{"formula": "stishovite (SiO2)", "case": "(001) facet, 8.1 Å thick", "xc": "PBE", "EA [eV]": 4.4, "experiment": "SiO2 (amorphous): electron affinity 0.9 eV (298 K)"}
{"formula": "NaLiO", "sg": "No. 194", "case": "neutral Na vacancy defect, vs. pure elements, 24 atoms/cell", "xc": "MACE-MPA-0 (machine-learned potential)", "ΔEf [eV]": 1.2}
{"formula": "TiSiN2O", "sg": "No. 9", "case": "substitutional Ge on the Si site, site fraction 1/6", "xc": "PBEsol", "length of lattice vector a [Å]": 9.584, "b [Å]": 5.839, "c lattice constant [Å]": 5.108, "mean dopant-site bond length (CN = 4) [Å]": 1.814, "change in average atomic volume [%]": 1.423}
{"formula": "Li2ScAg2", "sg": "No. 12", "case": "(110) facet, 10.4 Å thick", "xc": "PBE", "remark": "doubtful: it includes the strain energy of another functional's geometry", "surface formation energy [J m⁻²]": 0.9}
{"formula": "Cs2O", "sg": "No. 166", "case": "(11-20) facet, 6.4 Å thick", "xc": "HSE06@PBE", "ionization potential [eV]": 3.3}
{"formula": "Li6CuAl", "sg": "No. 187", "xc": "vdW-DF-C09", "mean density of states in a window of roughly ±0.4 eV centred on EF [states/eV per atom]": 0.372, "Voigt–Reuss–Hill shear modulus [GPa]": 9.94, "Hill Young's modulus EH [GPa]": 26.62, "single-crystal elastic constant C11 [GPa]": 41.97, "single-crystal elastic constant C12 [GPa]": 28.97, "single-crystal elastic constant C13 [GPa]": 8.59}
{"formula": "rutile HfO2", "sg": "P42/mnm", "case": "(110) surface, 13.8 Å film", "xc": "revPBE", "EA [eV]": 3.4, "experiment": "HfO2 (phase not stated): electron affinity 2.5 eV"}
{"formula": "WTeSe", "sg": "C2/m", "case": "sheet, 2 layers", "xc": "PBE+D3(BJ)", "mean nearest-neighbour (NN) spacing [Å]": 2.596, "separation of the outermost nuclei along the surface normal [Å]": 10.49, "average interlayer spacing [Å]": 6.707}
{"formula": "GeSi2", "sg": "P3m1", "case": "(11-20) surface, 5.9 Å film, hydrogen-capped", "xc": "rSCAN", "EA [eV]": 3.2}
{"formula": "InAlO3", "sg": "No. 12", "case": "(100) facet, 6.3 Å thick", "xc": "PBEsol", "surface formation energy [J m⁻²]": 0.5}
{"formula": "wurtzite GaAs", "sg": "P63mc", "case": "(10-10) surface, 6.9 Å film", "xc": "HSE06@PBE", "EA [eV]": 3.5, "experiment": "GaAs (cubic, F-43m): electron affinity 4.07 eV"}
{"formula": "MgZnO2", "sg": "Pmn21", "xc": "PBE", "cell volume per atom [Å3/atom]": 12}
{"formula": "In6As5Sb", "sg": "No. 156", "case": "neutral In vacancy defect (site 1 of 6), 36 atoms per supercell", "xc": "PBEsol", "remark": "doubtful: the moment doesn't fit the electron count, so bands are partly filled on this k-mesh", "net spin magnetization integrated over the cell [μB]": 0.556, "largest atomic spin magnetic moment [μB]": 0.084}
{"formula": "Ti2NCl", "sg": "No. 164", "case": "(10-10) facet, 5.3 Å thick", "xc": "MACE-MPA-0 (machine-learned potential)", "surface formation energy [J m⁻²]": 0.3}
{"formula": "rock salt HfN", "sg": "No. 225", "case": "(110) facet, 11.3 Å thick", "xc": "PBEsol", "mean density of states in a window of roughly ±0.2 eV centred on EF [states/eV per atom]": 0.449}
{"formula": "PtCu4", "sg": "No. 166", "case": "neutral Cu vacancy defect (next to 9 Cu and 3 Pt), 35 atoms per supercell", "xc": "LDA", "mean outward relaxation of the nearest neighbours around the defect [Å]": -0.018, "maximum host-atom displacement [Å]": 0.032}
{"formula": "ZnCd", "sg": "No. 12", "xc": "MACE-MPA-0 (machine-learned potential)", "mixing energy relative to Zn and Cd in the P63/mmc structure [meV/atom]": 52.38}
{"formula": "Sn5GeSi4", "sg": "No. 8", "xc": "r2SCAN", "mean density of states in a window of roughly ±0.4 eV centred on EF [states/eV per atom]": 0.151}
{"formula": "InGa3O6", "sg": "No. 8", "case": "neutral O vacancy defect (site 2 of 6), vs. pure elements, 30 atoms/cell", "xc": "TPSS", "remark": "doubtful: it includes the strain energy of another functional's geometry", "ΔEf [eV]": 3.9}
{"formula": "Al2Cu", "case": "(101)-oriented slab, approximately 10 Å thick, with Ir on the outermost Cu sites", "xc": "PW91", "remark": "doubtful", "mean density of states in a window of roughly ±0.2 eV centred on EF [states/eV per atom]": 0.354}
{"formula": "θ-CuGa2", "sg": "No. 123", "case": "(001) biaxial strain, ε∥ = -0.75%", "xc": "LDA", "mean density of states in a window of roughly ±0.4 eV centred on EF [states/eV per atom]": 0.264}
{"formula": "tetragonal MgF2", "case": "substitutional S on the F site, site fraction 1/16", "xc": "PBEsol", "energy of substitution [eV]": 6.8}
{"formula": "Ga5Al2P2As5", "sg": "Cm", "case": "neutral Ga vacancy (site 5 of 5), 42-atom cell", "xc": "PBE", "remark": "doubtful: the moment doesn't fit the electron count, so bands are partly filled on this k-mesh", "net spin magnetization integrated over the cell [μB]": 1.222, "largest atomic spin magnetic moment [μB]": 0.165}
{"formula": "PtPd2Bi3", "sg": "No. 167", "xc": "PBEsol", "cell volume per atom [Å3/atom]": 22}
{"formula": "SnS2", "sg": "No. 122", "case": "(110) facet, 9.5 Å thick", "xc": "RPBE+D3", "ionization potential [eV]": 6.2, "experiment": "SnS2 (P-3m1): ionisation energy 6.44 eV (single crystal, 300 K, slight surface contamination, possible band bending, XPS)"}
{"formula": "Ga3Al2InSb6", "sg": "No. 8", "xc": "rev-vdW-DF2", "remark": "doubtful: it includes the strain energy of another functional's geometry", "enthalpy of formation [eV atom⁻¹]": 0.0}
{"formula": "Co2NiSi6", "sg": "No. 139", "case": "(101) facet, 11.1 Å thick", "xc": "PBE", "calculated Eg [eV]": 0.0}
{"formula": "Mg10InAs", "sg": "No. 38", "case": "neutral Mg vacancy defect (site 3 of 7), vs. pure elements, 36 atoms/cell", "xc": "PBEsol", "ΔEf [eV]": 0.5}
{"formula": "Hf3ZnN", "sg": "No. 63", "case": "neutral interstitial Zn, 30 atoms per supercell", "xc": "LDA", "mean density of states in a window of roughly ±0.4 eV centred on EF [states/eV per atom]": 0.575}
{"formula": "1T-PtSSe", "case": "free-standing 2D crystal, 1 monolayer", "xc": "PBEsol", "remark": "doubtful", "ionization potential [eV]": 6.3}
{"formula": "rock salt CdS", "sg": "No. 225", "case": "(110) facet, 9.5 Å thick", "xc": "PBE", "remark": "doubtful: it includes the strain energy of another functional's geometry", "surface formation energy [J m⁻²]": 0.6}
{"formula": "bcc Fe", "case": "(111) facet, 8.9 Å thick", "xc": "PBE+rVV10L", "mean density of states in a window of roughly ±0.2 eV centred on EF [states/eV per atom]": 1.222, "degree of spin polarisation around EF [%]": 12.52, "largest atomic spin magnetic moment [μB]": 2.745}